With rev-vdW-DF2//r2SCAN+rVV10, we obtain for SiH2Cl2 on the clean bixbyite In2O3(111) surface (non-dissociative adsorption, θ = 0.56 nm⁻²) (remark: not checked against measurements; at best metastable, as a reacted form is lower in r2SCAN+rVV10) an adsorbate binding energy Eb (more negative = stronger binding) of -0.69 eV.
Calculations on HfCp(NMe2)3 adsorbed on bare monoclinic WO3(001) (non-dissociative adsorption, θ = 0.92 nm⁻²) with rev-vdW-DF2//r2SCAN+rVV10 (remark: not checked against measurements; the gap nearly closes, so it's sensitive to the cell and method) yield an adsorbate binding energy Eb (more negative = stronger binding) of -1.86 eV.
Calculations on CH3NC(CH3)NCH2 on the Al/Sc-terminated (111) surface of Al3Sc with r2SCAN+rVV10//rev-vdW-DF2 (remark: the same calculation in rev-vdW-DF2 missed its lab check) yield an adsorption energy ΔE_ads (exothermic negative) of -3.33 eV and a ΔE_form with CH4, NH3 and H2 gases as the energy reference of 3.59 eV.
Calculations on C2H2 on the Si/Ti-terminated (0001) surface of Ti5Si3 with optB88-vdW//rev-vdW-DF2 (remark: the same calculation in rev-vdW-DF2 missed its lab check; the program warned about an electronic state) yield an adsorption energy ΔE_ads (exothermic negative) of -4.22 eV and a ΔE_form (ref. CH4(g) and H2(g)) of 0.21 eV.
Calculations on MeSH adsorbed on bare Ru(0001) (coverage 0.99 per nm², intact) with RPBE (remark: the same calculation in r2SCAN+rVV10 missed its lab check; at best metastable, as a reacted form is lower in r2SCAN+rVV10) yield an adsorbate binding energy Eb (more negative = stronger binding) of -0.81 eV.
With RPBE, we obtain for atomic O adsorbed on bare W(110) (coverage 0.88 per nm²) (remark: the same calculation in r2SCAN+rVV10 missed its lab check) an adsorbate binding energy Eb (more negative = stronger binding) of -6.75 eV and an adsorption energy relative to ½ O2 of -3.85 eV.
Calculations on C2H6 adsorbed on a β-Si3N4(0001) surface terminated with 6.0 NH2 nm⁻² and 6.0 NH nm⁻² (non-dissociative adsorption, θ = 0.67 nm⁻²) with RPBE-D3//r2SCAN+rVV10 (remark: not checked against measurements) yield an adsorbate binding energy Eb (more negative = stronger binding) of -0.25 eV.
Calculations on F* on Mo(321) with RPBE//rev-vdW-DF2 (remark: the same calculation in rev-vdW-DF2 missed its lab check) yield an adsorption energy ΔE_ads (exothermic negative) of -5.36 eV and a ΔE_form (ref. HF(g) and H2(g)) of -1.68 eV.
Calculations on C2H4 on the N/Ti-terminated (100) surface of TiN with optB88-vdW//rev-vdW-DF2 (remark: the same calculation in rev-vdW-DF2 missed its lab check) yield an adsorption energy ΔE_ads (exothermic negative) of -0.50 eV and a ΔE_form (ref. CH4(g) and H2(g)) of 1.81 eV.
With vdW-DF2, we obtain for AlMe3 adsorbed on bare Ni(100) (coverage 1.04 per nm², intact) (remark: the same calculation in r2SCAN+rVV10 missed its lab check; counts from the monomer, though the vapour can be largely dimers; at best metastable, as a reacted form is lower in r2SCAN+rVV10) an adsorbate binding energy Eb (more negative = stronger binding) of -0.75 eV.
Calculations on SiCl2F2 adsorbed on Ni/Si-terminated NiSi(111) with optB88-vdW//rev-vdW-DF2 (remark: the same calculation in rev-vdW-DF2 missed its lab check) yield an adsorption energy ΔE_ads (exothermic negative) of -0.44 eV and a formation energy relative to HF(g), SiH4(g), HCl(g) and H2(g) of -4.72 eV.
Calculations on SOCl2/hydroxylated m-HfO2(-111), OH density 2.3 nm⁻² terminal and 2.3 nm⁻² bridging (non-dissociative adsorption, θ = 0.76 nm⁻²) with HSE06-D3//r2SCAN+rVV10 (remark: not checked against measurements; partly dissociated, with a bond stretched by over 18%; at best metastable, as a reacted form is lower in r2SCAN+rVV10) yield an adsorbate binding energy Eb (more negative = stronger binding) of -1.66 eV.
Calculations on atomic F on Si-precovered Ir(111) (16.5 Si/nm²) (supercell area of 1.03 nm²) with r2SCAN+rVV10//rev-vdW-DF2 (remark: the same calculation in rev-vdW-DF2 missed its lab check on clean surfaces; the layer has a lower arrangement that the search missed; the layer is metastable) yield an adsorption energy ΔE_ads (exothermic negative) of -5.52 eV and a weakening of adsorption relative to the clean surface (positive if weaker) of -2.01 eV.
With rev-vdW-DF2//r2SCAN+rVV10, we obtain for hydroxylated monoclinic ZrO2(-111) (4.5 bridging OH per nm²) with adsorbed GaCl3 (non-dissociative adsorption, θ = 0.75 nm⁻²) (remark: not checked against measurements; counts from the monomer, though the vapour can be largely dimers; a bond of the surface opens) an adsorbate binding energy Eb (more negative = stronger binding) of -2.44 eV.
Calculations on the N adatom on GaN(0001) with 0.75 ML OH and 0.25 ML H2O (per top-layer Ga atom) (areal density of adsorbates: 0.95 nm⁻²) with rev-vdW-DF2//r2SCAN+rVV10 (remark: not checked against measurements; the slab has an unscreened polarization field; the surface is metastable, as it has a lower form; at best metastable, as a reacted form is lower in r2SCAN+rVV10; a bond of the surface opens) yield an adsorbate binding energy Eb (more negative = stronger binding) of -1.35 eV and an adsorption energy relative to ½ N2 of 3.81 eV.
With CCSD(T)-corrected RPA+rSE//r2SCAN+rVV10, we obtain for AlCl3 on Si(111) whose top Si atoms each carry one OH (non-dissociative adsorption, θ = 0.87 nm⁻²) (remark: not checked against measurements; an idealized termination; counts from the monomer, though the vapour can be largely dimers) an adsorbate binding energy Eb (more negative = stronger binding) of -1.83 eV.